Calculated properties

| compound | space group | method | remark | volume [Å³/atom] |
|---|---|---|---|---|
| Rb₂CdFCl₃ | Immm | r2SCAN+D3(BJ)-ATM | - | 27.2 |
| TaMoS₂Se₂ | P2/m | r2SCAN+D3(BJ) | - | 20.0 |
| Ta5WRu6 | Immm | DFT-HSE06 | - | 15.5 |
| MgCu₂SiS₂Se₂ | Fmm2 | optPBE-vdW | - | 21.0 |
| Pt2Ni3 | I4/mmm | DFT-PBEsol | - | 12.4 |
| intermetallic FeMn₆Pd | Pmm2 | DFT-r2SCAN | doubtful | 14.7 |
| intermetallic Y₅PdIn₄ | P4/mmm | r2SCAN+D3(BJ) | - | 25.0 |
| beryllium mercury sulfide BeHg₃S₄ | P4̄3m | DFT-PBEsol | - | 22.2 |
| CuAgIn₄Sb₂Se₄ | C222 | PET-MAD-S 1.6 (machine-learned potential) | - | 29.0 |
| intermetallic Sc₄Pd₂HgIn | C2/m | DFT-r2SCAN | - | 20.0 |
| Z phase (TaCrN) | - | DFT-PBEsol | - | 10.9 |
| barium thorium silver selenide Ba₂ThAg₂Se₅ | C2/m | r2SCAN+D3(BJ) | - | 28.5 |
| SrPdNiGa5 | Imm2 | DFT-PBEsol | - | 17.7 |
| Ta3Mo | C2/m | DFT-PBEsol | - | 17.0 |
| intermetallic MoRu₂ | C2/m | PET-OMat-S (machine-learned potential) | - | 14.4 |
| mercury manganese technetium fluoride Hg₂MnTcF₁₂ | C2/m | r2SCAN+D3(BJ) | - | 13.1 |